crystal  space group  case  theory  remark  result
cubic metallic rhodium  Fm-3m  K on a lattice site  PBEsol on r2SCAN geometries  not checked against measurements  E_sol(K) vs. bulk K 4.68 eV
wurtzite aluminium nitride  -  complex of C substituting for N and Sc substituting for Al, charge 0, spin 1/2, about C3v symmetry, nucleus: Sc with 3 N at 2.04 to 2.05 Å and 1 C at 2.12 Å, part of the defect, 2.12 Å from the atom with the most spin  DD-PBE0 on HSE06 geometries  -  spin-up minus spin-down electron count in the atom's Voronoi cell 0.136 electrons
reaction Al(N(CH3)2)2I* → Al(N(CH3)2)I* + N(CH3)2* on Al/Cu-terminated θ-CuAl2(101)  -  -  optB88-vdW//rev-vdW-DF2  the same calculation in rev-vdW-DF2 missed its lab check  activation barrier relative to the adsorbed reactant 0.66 eV; ETS relative to the gas-phase reactant -1.94 eV
AlH2I adsorbed on η2-CuAl(001) terminated by Al and Cu (axes b < c < a)  -  -  RPBE//rev-vdW-DF2  the same calculation in rev-vdW-DF2 missed its lab check on binding energies  adsorption free energy in the harmonic approximation at 200 °C and 10 Pa -0.33 eV; adsorption free energy in the harmonic approximation at 300 °C and 10 Pa -0.06 eV; adsorption free energy in the harmonic approximation at 400 °C and 10 Pa 0.20 eV
gallium zinc oxide (amorphous, 1 Ga per 2 Zn)  -  Zn atom (bonded to 4 O; 2.48 Å from the defect) at interstitial H (charge +1; as a hydroxyl; nearest metals Zn at 2.5 Å, Ga at 2.5 Å, Zn at 2.6 Å, Zn at 2.9 Å and Zn at 3.1 Å)  r2SCAN  such values missed their lab check; a learned potential made the glass  C_Q(⁶⁷Zn) 28.6 MHz; η (EFG) 0.23
cubic elemental silicon  Fd-3m  substitutional Zn on the Si site at the interstitial-type Frank partial dislocation, Burgers vector 1/3⟨111⟩, line along ⟨110⟩, fault plane (111), core structure: 5/7 ring, with every atom fourfold, one defect per 15.4 Å of line  r2SCAN  not checked against measurements  charge transition level ε(+1/0) in the bulk, relative to the VBM 0.01 eV; charge transition level ε(0/-1) in the bulk, relative to the VBM 0.16 eV; charge transition level ε(-1/-2) in the bulk, relative to the VBM 0.45 eV
amorphous In-Zn oxide (In:Zn = 5:1)  -  In atom (bonded to 6 O; to 5 O without the defect; 2.74 Å from the defect) at interstitial H (charge -1; as a hydroxyl; nearest metals In at 2.7 Å, In at 2.7 Å, In at 2.9 Å, In at 3.3 Å and In at 3.3 Å)  HSE06 on r2SCAN geometries  such values missed their lab check, which had only other elements; a learned potential made the glass; metals trap two of the electrons, and in HSE06 such forms are almost never as stable as charge +1; includes a lasting rearrangement of the glass  ¹¹⁵In NMR quadrupolar coupling parameter C_Q -284 MHz
gallium zinc oxide (amorphous, 1 Ga per 1 Zn)  -  O atom (bonded to 3 Ga; 2.95 Å from the defect) at an O vacancy (charge +2; the missing O was bonded to 1 Ga and 2 Zn; nearest metals Zn at 2.5 Å, Zn at 2.5 Å, Ga at 2.8 Å, Ga at 3.1 Å and Ga at 3.4 Å)  r2SCAN  such values missed their lab check; a learned potential made the glass; includes a lasting rearrangement of the glass  ¹⁷O NMR quadrupolar coupling parameter C_Q 5.99 MHz; η (EFG) 0.41
(101) face of α-cristobalite (SiO2) bearing 4.9 single silanols (≡Si–OH) per square nanometre  -  reaction Ga-O-H* + Ti(OMe)4 → Ga-O-Ti(OMe)3* + MeOH (next cycle's ligand exchange; following O-H* + GaMe3 → O-GaMe2* + CH4 and then O-GaMe2* + H2O → O-GaMe(OH)* + CH4 and then O-GaMe(OH)* + H2O → O-Ga(OH)2* + CH4; the grafted Ga is bonded to one O and one OH of the surface), simulation cell of area 1.63 nm²  RPBE//r2SCAN+rVV10  not checked against measurements; includes a rearrangement of the surface; other bonds change too; the reference surface relaxed to a lower form; the starting fragment isn't quite the equation's  initial-state adsorption energy ΔE_ads (negative if energetically favourable) 0.10 eV
O-vacancy defect near the interface between HfO2 and Ge(001)  -  0.4 Å into the amorphous HfO2 from interface 1, the upper (001) face of Ge against HfO2, at a site bonded to 2 Ge + 1 Hf  HISS  one site in one model; one charge is only metastable; the same calculation in HSE06 missed its lab check  ε(0/-2) − E_VBM, Ge 1.17 eV
(Be, Ti)-codoped AlN in the rocksalt structure (25% and 25% of cation sites, respectively)  -  relaxed lattice parameters and positions (zero stress), one Al24Be12Ti12N48 SQS, no configurational averaging  HSE06 on r2SCAN+rVV10 geometries  not checked against measurements  valence band offset relative to the wurtzite phase (anion-aligned) 0.41 eV; conduction-band offset relative to the wurtzite phase, aligned at the anions -0.52 eV
one O2 molecule on free-standing monolayer 1H-MoS2 with two S vacancies, one in each face and as close as they can be  -  -  RPBE-D3(0) on r2SCAN+rVV10 geometries  r2SCAN+rVV10 missed its lab check on the few such cases measured; one such state, which may not be the lowest  dissociative chemisorption energy relative to the free gas molecule -7.69 eV